At the RPBE level, a single Mo atom adsorbed on the Cu(111) surface at a biaxial tensile strain of 3% (remark: not checked against measurements) shows a minimum activation energy for surface diffusion by hopping of 0.018 eV.

At the RPBE level, a Pd adatom on Ta(110) (remark: the same calculation in r2SCAN+rVV10 missed its lab check on barriers) shows a minimum activation energy for surface diffusion by hopping of 0.479 eV.

At the RPBE level, a single Co adatom on one layer of pseudomorphic Pd on Mo(110) (remark: not checked against measurements; the added element's arrangement is assumed) shows a minimum activation energy for surface diffusion by hopping of 0.304 eV.

At the r²SCAN+rVV10 level, a single Cu adatom on W(110) with Zn in a quarter of its top layer (remark: not checked against measurements; the added element's arrangement is assumed) shows a minimum activation energy for surface diffusion by hopping of 0.462 eV and an exchange diffusion barrier with a surface atom of 0.683 eV.

At the RPBE level, an isolated Mo adatom on Ru(0001) whose top layer contains Sb at a fraction of 1/4 (remark: not checked against measurements; the added element's arrangement is assumed) shows a minimum activation energy for surface diffusion by hopping of 1.077 eV and an exchange diffusion barrier with a surface atom of 0.904 eV.

According to RPBE, a single Co adatom on Co(0001) with 3% in-plane biaxial tension (remark: not checked against measurements) has a minimum activation energy for surface diffusion by hopping of 0.138 eV.

According to r²SCAN+rVV10, a F adatom on Ir(111) (remark: this method missed its lab check on barriers) has a minimum activation energy for surface diffusion by hopping of 0.269 eV.

According to DFT (PBEsol), C_1 on clean GaN(10-10) (remark: the same calculation in r2SCAN+rVV10 missed its lab check on barriers; the adatom is metastable, as it's lower once it enters or rearranges the surface) has a minimum activation energy for surface diffusion by hopping of 2.395 eV and a second-lowest directional hopping barrier for surface diffusion of 2.704 eV.